First-principles data

We ran PBEsol + a wind-force scattering model on the jump of one solute Ge atom into a neighboring Cu vacancy in cubic copper [Fm-3m] (2.53 Å hop along (0, 0.5, 0.5) in fractional coordinates) (remark: the same calculation in r2SCAN missed its lab check) and found that its electron-wind coefficient K = Z*_wind ρ for current along the jump (negative for a push along the electron flow) is -293 μΩ cm.
When a single Ga-for-Mo substitution 4.1 Å under the terminating Si plane of Mo3Si(110) is calculated with RPBE on rescaled rev-vdW-DF2 geometries (remark: the same calculation in rev-vdW-DF2 missed its lab check on pure metals), the substitution energy of Ga for Mo (Ga referenced to gas-phase GaH3 minus 3/2 H2, Mo to solid Mo) is 0.33 eV.